First-principles data

When an O atom (bonded to 1 In, 1 Ga and 1 Zn; 3.94 Å from the defect) at interstitial H (charge -1; as H on metal; nearest metals Ga at 1.6 Å, In at 2.5 Å, In at 2.5 Å, Zn at 2.6 Å and Ga at 2.6 Å) in underdense amorphous InGaZnO₄ of density 5.53 g/cm³ is calculated with DFT (r2SCAN) (remark: such values missed their lab check; a learned potential made the glass; usually not the lowest form at this charge), the nuclear quadrupole coupling constant C_Q of ¹⁷O is 5.76 MHz and the electric-field-gradient (EFG) asymmetry η is 0.71.